Q: What does r2SCAN give for InFe2Nb (#225) (+2% (110) biaxial strain, out-of-plane dimension fixed)?
A: The E_strain is 16.34 meV/atom and the mean in-plane stress (negative in compression) is 8.817 GPa.

Q: What does MACE-MPA-0 (machine-learned potential) give for CoSi (#62) ((001) plane strained biaxially by +1.2%)?
A: The lowest optical phonon frequency at Γ (imaginary shown as negative) is 156.9 cm^-1.

Q: What does PBEsol give for AuInSb2 (#65)?
A: The speed of sound (longitudinal, polycrystalline) is 2.860 km s⁻¹, the transverse elastic wave velocity in the polycrystal is 1.298 km s⁻¹ and the ΘD (elastic) is 147.8 K.

Task: estimate the r2SCAN result for Cd2LiNaI6 (#8).
Answer: ΔEf -1.1 eV/atom

Q: What does LDA give for SnAl3Sr2 (#166)?
A: The DOS near EF (about ±0.2 eV) is 0.457 states/eV per atom.

Task: estimate the MS-PBEl result for CuIr2Hf3 (#123).
Answer: mean atomic volume 17 Å^3/atom

Task: estimate the BEEF-vdW result for PtPdSi2 (#26).
Answer: mean atomic volume 15 Å^3/atom

Q: What does LDA give for La3SbBiAs (#15) (at a pressure of 1 GPa)?
A: The mean atomic volume is 31 Å^3/atom.

Task: estimate the PBEsol result for Cu4Pt2Ba (#139).
Answer: elastic stiffness constant C33 250.2 GPa, elastic stiffness constant C44 35.82 GPa, Poisson's ratio from the Hill-averaged bulk and shear moduli 0.344, speed of sound (longitudinal, polycrystalline) 4.061 km s⁻¹, transverse elastic wave velocity in the polycrystal 1.980 km s⁻¹ and ΘD (elastic) 263.8 K

Q: What does r2SCAN give for AlGaCdSeS2Te (#1)?
A: The low-frequency dielectric constant is 9.

Q: What does HSEsol+SOC give for SrPbCu2O2S2 (P3m1)?
A: The DOS near EF (about ±0.2 eV) is 0.520 states/eV per atom.

Q: What does HSE06 give for FeZrBa2O6 (#225)?
A: The DOS near EF (about ±0.2 eV) is 0.125 states/eV per atom, the degree of spin polarisation around EF is 100 % and the highest spin magnetic moment among all atomic sites is 3.778 μ_B.

Task: estimate the PET-OMat-S (machine-learned potential) result for Mg2CsKP2 (#99).
Answer: mean atomic volume 28 Å^3/atom

Task: estimate the GW (G₀W₀@r2SCAN) result for Sr2CaPbTe4 (P2/m).
Answer: calculated VBM–CBM gap 3.0 eV

Q: What does LDA give for AlGa2AsS3 (#8)?
A: The ΔEf is -0.8 eV/atom.

Task: estimate the optB86b-vdW result for 1T-MnSe2 (P-3m1) (+2.25% biaxial strain in the (0001) plane).
Answer: calculated VBM–CBM gap 0.0 eV